Calculated properties

formula	space group	case	method	remark	result
hexagonal SiC	No. 186	Sn_Si at the C-core 90° Shockley partial in the basal plane, 4H polytype, Burgers vector 1/3⟨1-100⟩, line along ⟨11-20⟩, glide plane (0001), core structure: glide set, with the single-period reconstruction, one defect per 12.3 Å of line	DFT-r2SCAN	this method missed its lab check in Si; the clean core has a lower form, which was corrected for	defect–dislocation binding energy for q = 0, positive for attraction 0.91 eV
cubic GaAs	No. 216	Sn substituting for Ga at the Ga-core Lomer edge dislocation, Burgers vector 1/2⟨110⟩, line along ⟨110⟩, glide plane (001), core structure: 5/7 ring, one defect per 16.0 Å of line	HSE06 on r²SCAN geometries	the same calculation in r2SCAN missed its lab check in Si; includes the potential of a charged line, which depends on the cell; the crystal between the cell's cores is strongly sheared	defect–dislocation binding energy for q = +1, positive for attraction 0.84 eV
cubic Si	No. 227	Re substituting for Si at the 90° Shockley partial, Burgers vector 1/6⟨112⟩, line along ⟨110⟩, glide plane (111), core structure: glide set, with the double-period reconstruction, one defect per 15.4 Å of line	DFT-r2SCAN	this method missed its lab check	defect–dislocation binding energy for q = -1, positive for attraction 0.84 eV; defect–dislocation binding energy for q = 0, positive for attraction 0.85 eV